Formula  System  Functional  Remark  Transition-state energy relative to the adsorbed state [eV]
TiN(111), with a full layer of NH in the places of the next N  reaction N-H* + MoF6 → N-MoF5* + HF, 0.93 nm² cell  optB88-vdW//r2SCAN+rVV10  r2SCAN+rVV10 missed its lab check on barriers; crowded by its periodic images; the adsorbed molecule is an ion  1.78
clean tungsten (110) surface  reaction Ta(NtBu)(NMe2)3 → C10H26N4Ta* + H* (by C-H scission; Ta(NtBu)(NMe2)3 = (tert-butylimido)tris(dimethylamido)tantalum) at a full inhibitor layer of aniline (bound by aniline → C6H6N* + ½ H2; 2.7 per nm²), less one molecule per cell,, 1.48 nm² cell  r2SCAN+rVV10  not checked against measurements; its electronic state is in doubt  0.72